diamond cubic Si, complex of a substitutional Au impurity and a substitutional B impurity, charge +1, spin 1/2, about C3v symmetry, nucleus: Si with 1 B at 2.06 Å and 3 Si at 2.38 to 2.39 Å, 2.06 Å from the atom with the most spin, mean of 3 alike by r²SCAN on HSE06 geometries (remark: sensitive to the k-mesh; rough, as it's sensitive to the k-mesh; the isotropic part lacks core polarization) → isotropic ²⁹Si hyperfine coupling a 11.0 MHz, axial ²⁹Si hyperfine coupling b (A∥ = a + 2b) -0.81 MHz